Calculated properties

## MgCd2HgTe4 [Pm], Cu replacing Mg (Cu_Mg), 1 in 4
optB88-vdW results
remark: doubtful: it includes the strain energy of another functional's geometry
substitutional energy: 2.2 eV

## Hf4AlC2Te [P-6m2]
GGA-PBEsol results
ΔEf: -0.8 eV/atom

## Zr5Fe4Co(110) surface [P4/mmm], 6.6 Å film
HSE results
remark: doubtful: it includes the strain energy of another functional's geometry
surface energy: 1.7 J/m2

## Pt2PdAl [P4/mbm], neutral Pd-on-Al antisite, 32-atom cell
r2SCAN+SOC results
electronic density of states near the Fermi level (within about 0.4 eV): 0.657 states/eV per atom

## K2IrF6 [P-3m1]
r2SCAN0 results
calculated energy of the lowest unoccupied state relative to the highest occupied state: 3.249 eV
highest spin moment of any atom: 0.654 Bohr magnetons

## Ag7Cu [Cmmm], (100) surface, 11.7 Å film
HSE results
remark: doubtful: it includes the strain energy of another functional's geometry
surface energy: 0.9 J/m2

## MgSc2N [P63/mmc]
GGA-PBEsol results
remark: without LO-TO splitting
ω_max(Γ): 483 cm-1

## Pb3Sn2Se5(11-20) surface [R-3m], 6.4 Å film
GGA-PBEsol results
vacuum work function: 4.2 eV

## V2AgO6(100) surface [P-1], 10.4 Å film
TASK results
highest spin moment of any atom: 0.459 Bohr magnetons

## Ni2InTe [Pbcm]
r²SCAN results
average volume per atom: 17 Å³/atom

## Ni5Si [P-62m], Ag substituting for Ni (next to 9 Ni and 3 Si), 1 in 30
GGA-PBEsol results
electronic density of states near the Fermi level (within about 0.4 eV): 1.267 states/eV per atom

## W2TiSi2C5 [R3m], Ge replacing Si (Ge_Si) (site 2 of 2), 1 in 8
GGA-PBEsol results
electronic density of states near the Fermi level (within about 0.4 eV): 0.397 states/eV per atom